DFT results

## sapphire (Al2O3), Zn–Zr defect pair (Zn_Al–Zr_Al), charge -1, spin 1/2, about C1 symmetry, nucleus: Al with 6 O at 1.81 to 2.00 Å, 3.29 Å from the atom with the most spin
DD-PBE0 on HSE06 geometries results
remark: the isotropic part lacks core polarization
isotropic ²⁷Al HFCC: 15.2 MHz
²⁷Al dipolar hyperfine coupling b (A_∥ = a_iso + 2b): 0.79 MHz

## 2H-AlN, substitutional Ni on the Al site (Ni_Al), charge -1, spin 1, about Cs symmetry, nucleus: Al with 4 N at 1.85 to 1.92 Å, 3.06 Å from the atom with the most spin
hybrid DFT (HSE06) results
remark: the isotropic part lacks core polarization
isotropic ²⁷Al HFCC: -1.89 MHz
²⁷Al dipolar hyperfine coupling b (A_∥ = a_iso + 2b): 0.56 MHz